r²SCAN+SOC gives the (010) B5P2AsSb2 surface [Imm2] (3.4 Å film) an E_vac − E_VBM of 5.28 eV.

PBEsol gives the (010) Li3Tl2Br5 surface [C2/m] (4.2 Å film) an E_vac − E_VBM of 6.43 eV.

r²SCAN predicts that a sheet of In8Te3Se3S2 (remark: doubtful) has an E_vac − E_VBM of 5.97 eV.

r²SCAN+D3(BJ) gives a sheet of TeAsCl [P3m1] (2 layers) (remark: doubtful) an E_vac − E_VBM of 3.92 eV.

HISS predicts that the (010) MgCdSSe surface [Cm] (10.4 Å film) has an E_vac − E_VBM of 7.00 eV.

WC predicts that a two-dimensional (2D) nanosheet of Sn3Ge3S4Se8 has an E_vac − E_VBM of 5.82 eV.

HISS gives the (11-20) surface of NdAlH6 [R-3m] (6.3 Å film) (remark: doubtful: this k-mesh is coarse for a metal) an E_vac − E_VBM of 6.48 eV.

WC predicts that the (010) surface of Li2TaO3 [C2/m] (4.4 Å film) has an E_vac − E_VBM of 4.67 eV.

HSE06 predicts that a neutral S vacancy in a sheet of HfSn2S2Se4 (27-atom cell) (remark: doubtful) has an E_vac − E_VBM of 6.18 eV.

PBEsol predicts that the (001) Bi2SO6 surface [C2/c] (3.9 Å film) has an E_vac − E_VBM of 6.16 eV.

r²SCAN+rVV10 predicts that the (001) CrBr2 surface [P42/mnm] (7.5 Å film) has an E_vac − E_VBM of 5.37 eV.

PBEsol predicts that a (100) slab of Na3H2I (about 9 Å thick (on the ordered crystal's own axes), with K for the outermost Na) has an E_vac − E_VBM of 4.01 eV.

TASK predicts that the (001) IrBiTe surface [P213] (9.8 Å film) has an E_vac − E_VBM of 4.46 eV.

PBEsol predicts that the (110) Ta2S3 surface [P21/m] (8.6 Å film) has an E_vac − E_VBM of 3.43 eV.

HSE12 predicts that the (11-20) MgSnF6 surface [R-3] (5.3 Å film) (remark: doubtful: the cells may differ in a second way, such as a distortion that only some of them made, so their differences needn't come from the stated change) has an E_vac − E_VBM of 12.04 eV.

HSE12 predicts that the (11-20) K4ZnSb2 surface [R-3m] (11.9 Å film) has an E_vac − E_VBM of 3.39 eV.

HSE06 gives the (010) Mg2Ta2O7 surface [P-1] (5.1 Å film) an E_vac − E_VBM of 7.90 eV.

r²SCAN+D4 gives the (010) RbSbF3Br surface [P-1] (13.6 Å film) an E_vac − E_VBM of 6.18 eV.

r²SCAN predicts that the (010) Tl2PdClBr3 surface [Amm2] (15.2 Å film) has an E_vac − E_VBM of 5.27 eV.

HSE06 predicts that the (110) GaNbO4 surface [I41md] (7.0 Å film) has an E_vac − E_VBM of 8.93 eV.

HLE16 predicts that the (001) ScWN3 surface [P21/m] (15.0 Å film) has an E_vac − E_VBM of 6.68 eV.

PBEsol gives the (110) SrCaSn surface [F-43m] (8.2 Å film) an E_vac − E_VBM of 3.30 eV.

PBEsol gives the (001) MgCdO2 surface [Pmmn] (12.8 Å film) an E_vac − E_VBM of 5.01 eV.

r²SCAN+D3(BJ) predicts that the (11-20) surface of AuGaS2 [R-3m] (3.6 Å film) has an E_vac − E_VBM of 6.39 eV.